DFT results

Crystal, Space group, Method, Result
trigonal Ir8O, P-3m1, DFT (r2SCAN), net magnetization 0.00 μ_B/atom
orthorhombic ordered Mg0.9375Zn0.0625S, Cmm2, DD-r2SCANH with spin-orbit coupling, calculated band gap 5.50 eV
rhombohedral ordered SnSe0.75S1.25, R3m, DFT (r2SCAN), compression modulus 42 GPa
cubic antiperovskite Na3OCl, -, G₀W₀@r2SCAN, "calculated spin-orbit-corrected G0W0 minimum direct gap 4.81 eV; calculated E_g,dir − E_g (G0W0+SOC) 0.00 eV"